First-principles data

formula, case, method, remark, initial-state O 1s binding-energy shift (relative to its element's mean in the defect-free film) [eV], initial-state O 1s binding-energy shift (relative to the same atom without the defect) [eV]
amorphous GaZnO_x (Ga/Zn = 1/5), "O atom (bonded to 3 Zn; to 4 Zn without the defect; 3.25 Å from the defect) at interstitial H (charge +1; as a hydroxyl; nearest metals Zn at 2.4 Å, Zn at 2.5 Å, Zn at 2.6 Å, Zn at 2.6 Å and Ga at 2.8 Å)", r²SCAN, "not checked against measurements; a learned potential made the glass; without the cell's charged background, about 0.2 eV higher per unit of positive charge; with the core hole its sign may differ", -0.89, -0.44
amorphous InGaO_x (In/Ga = 1/5), "O atom (bonded to 3 Ga; 3.05 Å from the defect) at an O vacancy holding one H (charge -1; as H on metal; the missing O was bonded to 1 In and 2 Ga; nearest metals Ga at 1.7 Å, In at 1.9 Å, Ga at 2.1 Å, Ga at 3.1 Å and Ga at 3.6 Å)", r²SCAN, "not checked against measurements; a learned potential made the glass; metals trap two of the electrons, and in HSE06 such forms are almost never as stable as charge +1; without the cell's charged background, about 0.2 eV higher per unit of positive charge; with the core hole its sign may differ", 0.12, 0.07
"In-Ga-Zn oxide (amorphous, 5:1:3 metal atomic ratio)", "O atom (bonded to 2 In and 2 Zn; 2.82 Å from the defect) at an O vacancy holding one H (charge -1; as H on metal; the missing O was bonded to 2 In and 2 Zn; nearest metals Zn at 1.7 Å, Zn at 2.0 Å, In at 2.3 Å, In at 2.4 Å and Ga at 3.5 Å)", r²SCAN, "not checked against measurements; a learned potential made the glass; it may ionize in a larger cell; metals trap two of the electrons, and in HSE06 such forms are almost never as stable as charge +1; without the cell's charged background, about 0.2 eV higher per unit of positive charge; with the core hole its sign may differ", 0.04, 0.13
amorphous In-Ga-Zn oxide (In:Ga:Zn = 2:1:3), "O atom (bonded to 2 In and 2 Zn; 3.27 Å from the defect) at an O vacancy holding two H (charge +2; as one H on metal and a hydroxyl; the missing O was bonded to 1 Ga and 3 Zn; nearest metals Zn at 1.9 Å, Zn at 2.0 Å, Zn at 2.3 Å, Ga at 3.1 Å and Zn at 3.4 Å)", r²SCAN, "not checked against measurements; a learned potential made the glass; without the cell's charged background, about 0.2 eV higher per unit of positive charge; with the core hole its sign may differ", 0.65, 0.56
amorphous InZnO_x (In/Zn = 1/1), "O atom (bonded to 4 In; 3.24 Å from the defect) at interstitial H (charge -1; as a hydroxyl; nearest metals In at 2.5 Å, In at 2.5 Å, In at 2.7 Å, Zn at 2.8 Å and In at 2.9 Å)", r²SCAN, "not checked against measurements; a learned potential made the glass; it may ionize in a larger cell; metals trap two of the electrons, and in HSE06 such forms are almost never as stable as charge +1; without the cell's charged background, about 0.2 eV higher per unit of positive charge; with the core hole its sign may differ", 0.08, -0.05
amorphous Ga-Zn oxide (Ga:Zn = 1:1), "O atom (neighbours Ga at 1.86 Å (which has 4 O), Zn at 1.93 Å (4 O), Ga at 1.96 Å (5 O); 3.63 Å from the defect) at an O vacancy holding one H (charge -1; as H on metal; the missing O was bonded to 2 Ga and 1 Zn; nearest metals Ga at 1.2 Å, Ga at 1.7 Å, Zn at 2.7 Å, Ga at 3.5 Å and Zn at 3.6 Å)", r²SCAN, "not checked against measurements; a learned potential made the glass; metals trap two of the electrons; without the cell's charged background, about 0.2 eV higher per unit of positive charge; with the core hole its sign may differ", 0.06, -0.48
amorphous In-Ga-Zn oxide (In:Ga:Zn = 1:1:4), "O atom (bonded to 1 In, 1 Ga and 2 Zn; 3.58 Å from the defect) at an O vacancy (charge +2; the missing O was bonded to 1 Ga and 2 Zn; nearest metals Zn at 2.1 Å, Zn at 2.3 Å, Ga at 2.9 Å, Zn at 3.1 Å and Zn at 3.2 Å)", r²SCAN, "not checked against measurements; a learned potential made the glass; without the cell's charged background, about 0.2 eV higher per unit of positive charge; with the core hole its sign may differ", -0.29, -0.20
reduced-density amorphous InGaZnO₄ (ρ = 5.24 g cm⁻³), "O atom (bonded to 1 In and 2 Zn; to 1 In, 1 Ga and 2 Zn without the defect; 3.05 Å from the defect) at interstitial H (charge -1; as a hydroxyl; nearest metals Zn at 2.5 Å, Zn at 2.6 Å, In at 2.8 Å, Ga at 2.9 Å and Zn at 3.1 Å)", r²SCAN, "not checked against measurements; a learned potential made the glass; the structure isn't a minimum in HSE06; metals trap two of the electrons, and in HSE06 such forms are almost never as stable as charge +1; without the cell's charged background, about 0.2 eV higher per unit of positive charge; with the core hole its sign may differ", -0.44, -0.94
amorphous InZnO_x (In/Zn = 1/5), "O atom (neighbours Zn at 1.95 Å (which has 5 O), Zn at 1.99 Å (4 O), Zn at 2.02 Å (4 O), In at 2.08 Å (4 O); 2.54 Å from the defect) at interstitial H (charge -1; as H on metal; nearest metals Zn at 1.7 Å, In at 1.9 Å, In at 2.8 Å, Zn at 2.8 Å and Zn at 2.9 Å)", r²SCAN, "not checked against measurements; a learned potential made the glass; usually not the lowest form at this charge; without the cell's charged background, about 0.2 eV higher per unit of positive charge; with the core hole its sign may differ", -0.36, -0.42
amorphous InGaO_x (In/Ga = 2/1), "O atom (bonded to 2 In and 2 Ga; 2.57 Å from the defect) at an O vacancy holding two H (charge 0; as two H on metals; the missing O was bonded to 4 In; nearest metals In at 2.2 Å, In at 2.2 Å, In at 2.3 Å, In at 2.4 Å and Ga at 3.7 Å)", r²SCAN, not checked against measurements; a learned potential made the glass; with the core hole its sign may differ, 0.44, 0.03
amorphous InZnO_x (In/Zn = 1/3), "O atom (bonded to 3 In and 1 Zn; 3.12 Å from the defect) at an O vacancy (charge 0; the missing O was bonded to 2 In and 2 Zn; nearest metals In at 1.5 Å, In at 2.0 Å, Zn at 2.5 Å, Zn at 2.9 Å and Zn at 3.0 Å)", r²SCAN, not checked against measurements; a learned potential made the glass; includes a lasting rearrangement of the glass; with the core hole its sign may differ, 0.33, 0.27
amorphous GaZnO_x (Ga/Zn = 2/1), "O atom (bonded to 2 Ga and 1 Zn; 3.06 Å from the defect) at interstitial H (charge +1; as a hydroxyl; nearest metals Ga at 2.3 Å, Zn at 2.6 Å, Zn at 2.6 Å, Ga at 3.0 Å and Zn at 3.3 Å)", r²SCAN, "not checked against measurements; a learned potential made the glass; without the cell's charged background, about 0.2 eV higher per unit of positive charge; with the core hole its sign may differ", -0.33, -0.06
amorphous GaZnO_x (Ga/Zn = 5/1), "O atom (bonded to 3 Ga; 3.92 Å from the defect) at an O vacancy holding two H (charge 0; as two H on metals; the missing O was bonded to 3 Ga; nearest metals Ga at 1.9 Å, Ga at 2.1 Å, Ga at 2.6 Å, Ga at 3.0 Å and Ga at 3.4 Å)", r²SCAN, not checked against measurements; a learned potential made the glass; with the core hole its sign may differ, -0.40, 0.01
amorphous GaZnO_x (Ga/Zn = 1/2), "O atom (bonded to 2 Ga and 2 Zn; 3.82 Å from the defect) at an O vacancy holding one H (charge -1; as H on metal; the missing O was bonded to 4 Zn; nearest metals Zn at 1.7 Å, Zn at 2.0 Å, Zn at 2.3 Å, Zn at 2.7 Å and Zn at 3.3 Å)", r²SCAN, "not checked against measurements; a learned potential made the glass; it may ionize in a larger cell; metals trap two of the electrons, and in HSE06 such forms are almost never as stable as charge +1; includes a lasting rearrangement of the glass; without the cell's charged background, about 0.2 eV higher per unit of positive charge; with the core hole its sign may differ", -0.04, -0.13
amorphous InGaO_x (In/Ga = 1/2), "O atom (bonded to 2 In and 1 Ga; 2.97 Å from the defect) at interstitial H (charge -1; as H on metal; nearest metals Ga at 1.7 Å, In at 2.1 Å, Ga at 2.5 Å, Ga at 3.1 Å and Ga at 3.4 Å)", r²SCAN, "not checked against measurements; a learned potential made the glass; usually not the lowest form at this charge; without the cell's charged background, about 0.2 eV higher per unit of positive charge; with the core hole its sign may differ", 0.15, 0.11
"In-Ga-Zn oxide (amorphous, 4:1:1 metal atomic ratio)", "O atom (bonded to 2 In and 1 Ga; 3.51 Å from the defect) at interstitial H (charge -1; as a hydroxyl; nearest metals Zn at 2.4 Å, In at 2.6 Å, In at 2.7 Å, In at 3.0 Å and In at 3.3 Å)", r²SCAN, "not checked against measurements; a learned potential made the glass; metals trap two of the electrons, and in HSE06 such forms are almost never as stable as charge +1; includes a lasting rearrangement of the glass; without the cell's charged background, about 0.2 eV higher per unit of positive charge; with the core hole its sign may differ", -0.14, 0.19
"In-Ga-Zn oxide (amorphous, 2:3:1 metal atomic ratio)", "O atom (bonded to 1 In and 2 Ga; 3.21 Å from the defect) at an O vacancy with one H 3.0 Å away (charge -1; as H on metal; the missing O was bonded to 2 Ga and 1 Zn; the metals nearest to the vacant site are Zn at 1.8 Å, In at 2.0 Å, In at 2.5 Å, Ga at 3.3 Å and Ga at 3.5 Å)", r²SCAN, "not checked against measurements; a learned potential made the glass; metals trap two of the electrons, and in HSE06 such forms are almost never as stable as charge +1; includes a lasting rearrangement of the glass; without the cell's charged background, about 0.2 eV higher per unit of positive charge; with the core hole its sign may differ", 0.22, 0.16
amorphous In-Zn oxide (In:Zn = 1:2), "O atom (bonded to 1 In and 2 Zn; 2.90 Å from the defect) at an O vacancy with one H 2.6 Å away (charge -1; as H on metal; the missing O was bonded to 2 In and 1 Zn; the metals nearest to the vacant site are Zn at 1.7 Å, In at 1.7 Å, In at 1.9 Å, In at 3.2 Å and Zn at 3.7 Å)", r²SCAN, "not checked against measurements; a learned potential made the glass; metals trap two of the electrons, and in HSE06 such forms are almost never as stable as charge +1; without the cell's charged background, about 0.2 eV higher per unit of positive charge; with the core hole its sign may differ", -0.52, -0.16
amorphous InZnO_x (In/Zn = 5/1), "O atom (bonded to 3 In; 2.67 Å from the defect) at interstitial H (charge -1; as H on metal; nearest metals In at 1.7 Å, In at 1.8 Å, In at 2.7 Å, Zn at 3.4 Å and Zn at 3.6 Å)", r²SCAN, "not checked against measurements; a learned potential made the glass; usually not the lowest form at this charge; without the cell's charged background, about 0.2 eV higher per unit of positive charge; with the core hole its sign may differ", -0.62, -0.28
amorphous InZnO_x (In/Zn = 2/1), "O atom (bonded to 2 In and 2 Zn; 3.73 Å from the defect) at interstitial H (charge +1; as a hydroxyl; nearest metals Zn at 2.4 Å, In at 2.6 Å, In at 2.8 Å, In at 2.8 Å and In at 3.4 Å)", r²SCAN, "not checked against measurements; a learned potential made the glass; includes a lasting rearrangement of the glass; without the cell's charged background, about 0.2 eV higher per unit of positive charge; with the core hole its sign may differ", -0.07, -0.08
amorphous In-Ga-Zn oxide (In:Ga:Zn = 1:2:1), "O atom (bonded to 1 In and 2 Ga; 3.23 Å from the defect) at interstitial H (charge -1; as a hydroxyl; nearest metals Ga at 2.3 Å, Ga at 2.3 Å, Zn at 2.8 Å, Zn at 3.0 Å and In at 3.0 Å)", r²SCAN, "not checked against measurements; a learned potential made the glass; metals trap two of the electrons, and in HSE06 such forms are almost never as stable as charge +1; includes a lasting rearrangement of the glass; without the cell's charged background, about 0.2 eV higher per unit of positive charge; with the core hole its sign may differ", -0.20, -0.24
"In-Ga-Zn oxide (amorphous, 1:4:1 metal atomic ratio)", "O atom (bonded to 1 In, 1 Ga and 1 Zn; 2.57 Å from the defect) at interstitial H (charge +1; as a hydroxyl; nearest metals Ga at 2.4 Å, Ga at 2.6 Å, In at 2.6 Å, Zn at 2.8 Å and In at 3.3 Å)", r²SCAN, "not checked against measurements; a learned potential made the glass; includes a lasting rearrangement of the glass; without the cell's charged background, about 0.2 eV higher per unit of positive charge; with the core hole its sign may differ", -1.09, 0.01
amorphous InGaO_x (In/Ga = 1/1), "O atom (bonded to 2 In and 1 Ga; 3.63 Å from the defect) at interstitial H (charge -1; as a hydroxyl; nearest metals In at 2.5 Å, In at 2.5 Å, In at 2.6 Å, In at 2.8 Å and Ga at 3.0 Å)", r²SCAN, "not checked against measurements; a learned potential made the glass; metals trap two of the electrons, and in HSE06 such forms are almost never as stable as charge +1; includes a lasting rearrangement of the glass; without the cell's charged background, about 0.2 eV higher per unit of positive charge; with the core hole its sign may differ", 0.11, 0.32
amorphous In-Ga oxide (In:Ga = 3:1), "O atom (bonded to 2 In and 1 Ga; 3.18 Å from the defect) at an O vacancy (charge 0; the missing O was bonded to 4 In; nearest metals In at 1.7 Å, In at 2.3 Å, In at 2.6 Å, In at 2.7 Å and Ga at 2.9 Å)", r²SCAN, not checked against measurements; a learned potential made the glass; it may ionize in a larger cell; with the core hole its sign may differ, -0.13, 0.12